Calculated properties

When HfCl4 adsorbed on a full inhibitor layer of (dimethylamino)dimethyl(octyl)silane (bound by SiMe2(nOct)(NMe2) + H* → SiC10H23* + C2H7N; 2.8 per nm²), less one molecule per cell, on OH-terminated amorphous SiO2 (4.1 OH nm⁻²) (1.45 nm² cell) is calculated with r2SCAN+rVV10 (remark: not checked against measurements; one patch of a glass that a learned potential made; the reference layer relaxed to a lower form; the slab has a lower form), the adsorption energy for molecular (undissociated) adsorption, negative if favourable is -0.96 eV.

We ran optB88-vdW//r2SCAN+rVV10 on dicobalt hexacarbonyl tert-butylacetylene adsorbed on amorphous Si3N4 with surface densities of 4.3 NH2 and 4.3 NH per nm² (1.16 nm² cell) (remark: not checked against measurements; a lower, reacted state exists; one patch of a glass that a learned potential made; the slab has a lower form) and found that its adsorption energy for molecular (undissociated) adsorption, negative if favourable is -1.14 eV.

We ran rev-vdW-DF2//r2SCAN+rVV10 on tricarbonyl(trimethylenemethane)ruthenium adsorbed on a full inhibitor layer of butyl(dimethylamino)dimethylsilane (bound by SiMe2(nBu)(NMe2) → SiC8H20N* + ½ H2; 1.9 per nm²), less one molecule per cell, on Ru (0001), bare (1.57 nm² cell) (remark: not checked against measurements) and found that its adsorption energy for molecular (undissociated) adsorption, negative if favourable is -3.32 eV.

We ran r2SCAN+rVV10 on H2 adsorbed on a full inhibitor layer of HCOOH (bound by HCOOH → CHO2* + ½ H2; 5.6 per nm²) on pristine (100) surface of TiN (1.78 nm² cell) (remark: this method missed its lab check on layers' densities and losses) and found that its adsorption energy for molecular (undissociated) adsorption, negative if favourable is -0.08 eV.

We ran r2SCAN+rVV10 on tetrakis(dimethylamido)hafnium adsorbed on a full inhibitor layer of FC6H4NH2 (bound by FC6H4NH2 + OH* → C6H5NF* + H2O; 3.3 per nm²) on OH-terminated amorphous HfO2 (6.7 OH nm⁻²) (1.19 nm² cell) (remark: not checked against measurements; one patch of a glass that a learned potential made) and found that its adsorption energy for molecular (undissociated) adsorption, negative if favourable is -0.86 eV.

When dicarbonyl(cyclopentadienyl)(ethyl)ruthenium adsorbed on a full inhibitor layer of aniline (bound by aniline → C6H6N* + ½ H2; 5.4 per nm²) on Cu (111), bare (1.48 nm² cell) is calculated with r2SCAN+rVV10 (remark: not checked against measurements), the adsorption energy for molecular (undissociated) adsorption, negative if favourable is -0.48 eV.

When H2O adsorbed on a full inhibitor layer of butyl(dimethylamino)dimethylsilane (bound by SiMe2(nBu)(NMe2) → SiC8H20N* + ½ H2; 2.0 per nm²) on bare W(110) (1.48 nm² cell) is calculated with RPBE//r2SCAN+rVV10 (remark: r2SCAN+rVV10 missed its lab check on layers' densities and losses), the adsorption energy for molecular (undissociated) adsorption, negative if favourable is 0.52 eV.

We ran ωB97M-V//r2SCAN+rVV10 on Mo(CO)6 adsorbed on a full inhibitor layer of trimethoxy(phenyl)silane (bound by SiPh(OMe)3 + H* → SiC8H11O2* + CH4O; 1.8 per nm²), less one molecule per cell, on OH-terminated amorphous Al2O3 (7.2 OH nm⁻²) (1.11 nm² cell) (remark: not checked against measurements; one patch of a glass that a learned potential made; the slab has a lower form) and found that its adsorption energy for molecular (undissociated) adsorption, negative if favourable is -0.86 eV.

We ran r2SCAN+rVV10 on bis(acetylacetonato)dioxomolybdenum adsorbed on Si(100)-(2×1) with two H per dimer, one on each dimer atom (2.36 nm² cell) (remark: not checked against measurements) and found that its adsorption energy for molecular (undissociated) adsorption, negative if favourable is -0.78 eV.

When MoCl5 adsorbed on a full inhibitor layer of FC6H4NH2 (bound by FC6H4NH2 → C6H5NF* + ½ H2; 2.6 per nm²) on Mo (110), bare (1.54 nm² cell) is calculated with optB88-vdW//r2SCAN+rVV10 (remark: not checked against measurements; the adsorbed precursor is ionized, so this holds only at about one per cell), the adsorption energy for molecular (undissociated) adsorption, negative if favourable is -1.76 eV.

When MoO2Cl2 adsorbed on a full inhibitor layer of (dimethylamino)trimethylsilane (bound by SiMe3(NMe2) → SiC5H14N* + ½ H2; 2.0 per nm²), less one molecule per cell, on Rh (111), bare (0.99 nm² cell) is calculated with r2SCAN+rVV10 (remark: not checked against measurements; r2SCAN+rVV10's magnetism here may be an artefact), the adsorption energy for molecular (undissociated) adsorption, negative if favourable is -2.78 eV.